Calculated properties

Al₃InP₂Sb₂ [Cm], +2.25% shear strain between [010] and [001]
functional: DFT-r2SCAN
calculated E_g^dir: 1.041 eV

RhTi₃Zn₂ [P4mm]
functional: vdW-DF3-opt1
mean density of states in a window of roughly ±0.2 eV centred on E_F: 0.709 states/eV per atom

Mn2AlGe [I4mm], on the lattice of Mn2GaGe
functional: DFT-PBEsol
softest optical mode frequency at q = 0 (negative if unstable): 114.6 cm-1

AgAl₆Cu [P4/mmm]
functional: MACE-MPA-0 (machine-learned potential)
remark: without LO-TO splitting
highest phonon wavenumber at q = 0 (without LO–TO splitting): 286 cm-1

BaBiO₆Pt [P312]
functional: DFT-HSE06
volume per atom: 16 A^3/atom

AlBaH₆Na [F4̄3m]
functional: DFT (LDA)
harmonic average of the effective mass of holes over crystal directions: 0.647 m₀

Cr₅W₃ [P4/mmm]
functional: PET-OMat-S (machine-learned potential)
bulk modulus K: 253 GPa

AlBiSe [P2₁/m]
functional: rVV10
Voigt–Reuss–Hill shear modulus: 10.79 GPa
E_VRH: 27.49 GPa
isotropic Poisson ratio (VRH): 0.274

Sr2Pt3Zn [R-3m]
functional: DFT-HSE06
mean density of states in a window of roughly ±0.4 eV centred on E_F: 0.258 states/eV per atom
ω_max(Γ) of the simulation cell: 195.6 cm-1

Mg₂Pb₂S₅Sn [R3m], +2.4% uniaxial strain along [0001], other dimensions held
functional: r2SCAN+rVV10+SOC
strain energy: 4.465 meV atom⁻¹
σ (uniaxial, tension positive): 2.653 GPa

Ge3P4 [P-43m]
functional: GW (G0W0 from HSE06)
calculated electronic band gap: 1.0 eV

Au₂InSr [R3̄m]
functional: DFT-r2SCAN
a-axis length: 4.760 Å
unit-cell edge length c: 15.50 Å
ρ_calc: 9.771 g/cm3
average distance from each atom to its closest neighbor: 2.937 Å

GeMgO₈P₂ [C2/m], -1% uniaxial strain along [001]
functional: DFT-r2SCAN
softest optical mode frequency at q = 0 (negative if unstable): 167.0 cm-1
average ε_∞: 2.918
static refractive index n(0) averaged over directions: 1.708

L12 Co₃Ti, -3.6% biaxial strain in the (111) plane
functional: r2SCAN+rVV10
remark: doubtful
net magnetization: 0.7 μB per atom

A15 V3Ga [Pm-3n], +5.4% shear strain between [110] and [001]
functional: DFT-PBEsol
remark: without LO-TO splitting
highest phonon wavenumber at q = 0 (without LO–TO splitting): 272 cm-1

Cu2ZnSiS2Se2 [Fmm2]
functional: PET-MAD-S 1.6 (machine-learned potential)
Voigt–Reuss–Hill shear modulus: 31.63 GPa
E_VRH: 83.05 GPa
isotropic Poisson ratio (VRH): 0.313
aggregate compressional wave velocity V_P: 4.959 km/s
isotropic aggregate V_S: 2.589 km/s
θ_D from the mean sound velocity: 320.6 K

AlLi₂Pd [F4̄3m]
functional: rev-vdW-DF2
mean density of states in a window of roughly ±0.2 eV centred on E_F: 0.373 states/eV per atom
mean magnitude of the group velocity on the Fermi surface: 8.367 10⁵ m/s

As₄In₅Sb [I4̄], +3.6% shear strain between [001] and [110]
functional: GFN1-xTB (tight binding)
softest optical mode frequency at q = 0 (negative if unstable): 23.14 cm-1

AlIn₂Ir₃ [P4/mmm], +1.2% biaxial strain in the (001) plane
functional: DFT-HSE06
softest optical mode frequency at q = 0 (negative if unstable): 64.57 cm-1

NbVMo4 [Cmmm]
functional: BEEF-vdW
volume per atom: 16 A^3/atom

CS₂ (carbon disulphide) [R3̄c]
functional: B3LYP
calculated E_g^dir: 4.307 eV

GeTe₂ (germanium ditelluride) [P6₃mc]
functional: DFT-HSE06
remark: doubtful
mean density of states in a window of roughly ±0.2 eV centred on E_F: 0.504 states/eV per atom

FeGaMn₂ [P4/mmm]
functional: DFT-PBEsol
mean density of states in a window of roughly ±0.2 eV centred on E_F: 0.816 states/eV per atom
mean magnitude of the group velocity on the Fermi surface: 2.560 10⁵ m/s
spin polarization P close to the Fermi level: 1.05 %
Voigt–Reuss–Hill shear modulus: 80.50 GPa
E_VRH: 211.3 GPa
elastic modulus C11: 302.0 GPa

AlCo₅Ta₂ [C222]
functional: LAK
mean density of states in a window of roughly ±0.4 eV centred on E_F: 0.495 states/eV per atom
spin polarization P close to the Fermi level: -28.00 %
highest spin moment of any atom: 1.664 Bohr magnetons